DFT results

cubic Cu (copper) (Fm-3m), random distribution of interstitial carbon, 12.0 per 100 lattice sites | LDA on PBEsol geometries | electronic density of states at the Fermi energy, N(E<sub>F</sub>) 0.32 states/(eV atom)
cubic CoSi<sub>2</sub> (cobalt disilicide) (Fm-3m), freestanding 1.24-nm-thick (100)-oriented thin film, 9 atomic layers, both faces Si-terminated, with 7.1 Cl atoms/nm² adsorbed in an ordered layer on the top face | PBEsol on rescaled r2SCAN geometries | DOS at E<sub>F</sub> per conductor atom 0.399 states/(eV atom)